Calculated properties

According to r²SCAN, Tm4Ir7Ge6 (Im-3m) has a density ρ of 14.34 g/cm³, an energy above the lowest-energy combination of other phases of -126 meV per atom and a DOS at EF of 0.29 per eV per atom.